Simulation summary

* MoTaZr2C4 [R3m]: SevenNet-l3i5 (machine-learned potential) ΔE_f -0.58 eV per atom
* ZnCoMn2 [F-43m], (110) face, film thickness 4.0 Å: GGA-PBEsol largest on-site spin moment 3.817 μ_B
* Cu3Au2 [R-3m], (0001) face, film thickness 3.6 Å: HSE12 (remark: doubtful: the k-mesh, or the interpolation on it, may be too coarse) vacuum work function 5.06 eV
* PdRh2Ru [P4/mmm], copper at the ruthenium position, 1-in-8 replacement: GGA-PBEsol D(E) averaged from about 0.4 eV below to about 0.4 eV above E_F 1.187 states/eV per atom
* ZnBr2 [I-42d], cadmium at the zinc position, 1-in-10 replacement: r²SCAN theoretical maximum gap around the Fermi energy 3.764 eV, theoretical HOMO-LUMO gap 3.764 eV
* HgGeSe [Pmn21], (100) surface, 9.7 Å film: HLE17 theoretical E_gap 0.90 eV
* ZnIr4Nb3 [P4/mmm], ruthenium at the iridium position (next to 4 Ir and 8 Nb), 1-in-16 replacement: r²SCAN D(E) averaged from about 0.4 eV below to about 0.4 eV above E_F 0.763 states/eV per atom
* Pd6YCa [P-6m2], neutral calcium interstitial, simulation box of 24 atoms: SOGGA D(E) averaged from about 0.4 eV below to about 0.4 eV above E_F 0.453 states/eV per atom